Computed values

In the lab, ZnSeO3 (phase not stated) shows a formation enthalpy of -155.9 kcal/mol (298 K).
Q: What does MS2 give for zinc selenite (ZnSeO₃) (#61)?
A: The ΔHf is -1.09 eV atom⁻¹.